When a Co atom (bonded to 4 C and Co) of intact adsorbed Co2(CO)8 on adsorbate-free CoSi2(111) cut to expose an intact Si-Co-Si sandwich layer (0.91 nm⁻² coverage) is calculated with r²SCAN ΔSCF on r²SCAN+rVV10 geometries (remark: its lab check passed, but had no case like this; at best metastable, as a reacted form is lower; less sure for a transition metal in a compound), the Co 2p3/2 XPS shift due to initial-state effects, measured from the substrate's own peak is 1.77 eV.